Calculated properties

Q: What does DFT-HSE06 give for NbW5Mo (Fmm2)?
A: The computed band-gap energy is 0.00 eV.

Q: What does TASK give for trigonal AgLi2IrH6 (P-3m1, trigonal) (-0.5% equibiaxial strain in (0001))?
A: The computed smallest direct gap is 3.734 eV.

Q: What does PBEsol+DMFT give for tetragonal CrN (I4/mmm, tetragonal) (uniaxial strain ∥ [100]: -3%)?
A: The max. long-lived d moment (PM state) is 2.642 Bohr magnetons and the max. instantaneous d moment is 2.898 Bohr magnetons.

Q: What does r2SCAN+D3(BJ) give for AuBF5 (P4/n)?
A: The ΔH_f is -2.10 eV atom⁻¹.